DFT results

Crystal & Space group & Method & Remark & Energy of mixing from Ga4TeSe2S and In4TeSe2S in the P2/m structure [meV/atom] \\
\hline
In$_{5}$Ga$_{3}$Te$_{2}$Se$_{4}$S$_{2}$ & Pm & HSE06+D3 & - & 13.20 \\
InGa$_{3}$TeSe$_{2}$S & Pm & PBEsol+D3(BJ) & doubtful: it includes the strain energy of another functional's geometry & 16.06 \\